{"formula": "Ti2FeCu", "sg": "Fm-3m", "xc": "DFT (PBE)", "heat of formation [eV atom⁻¹]": -0.20}
{"formula": "Ni3Pd3SiAs2", "sg": "P-62m", "xc": "r2SCAN meta-GGA", "ρ [g cm⁻³]": 9.29, "energy of cohesion [eV atom⁻¹]": 4.50, "electronic DOS g(EF) [per eV per atom]": 0.62}